Calculated properties

HSE06 hybrid DFT run on YTiVIr2 intermetallic [#119] finished: bulk modulus = 175 GPa
r2SCAN meta-GGA run on HfPd2In intermetallic [#123] finished: lowest optical phonon at the zone centre (negative if imaginary) = 84.50 cm⁻¹
HSE06+D3 run on mercury oxide (HgO) [#154], -1% strain applied along the [11-20] axis finished: mean transverse strain = 0.235 %
GW (G₀W₀@PBEsol) run on Bi12ZrO20 sillenite finished: calculated band gap = 3.10 eV
DFT (PBEsol) run on Sr2SbTaO6 [R-3], at 6 GPa finished: calculated band gap = 1.28 eV
HSE06+D3 run on scandium iodide (ScI3) [#176], relaxed from P63 finished: calculated band gap = 2.72 eV
DFT (PBEsol) run on magnesium mercury sulfide (MgHg5S6) [#155] finished: formation energy = -0.35 eV per atom
rev-vdW-DF2 run on Hf2VSSe5 [#156] finished: density of states within about 0.2 eV of the Fermi level = 0.344 states/eV per atom, spin polarisation near the Fermi level = 72.52 %, largest spin moment on one atom = 1.259 μB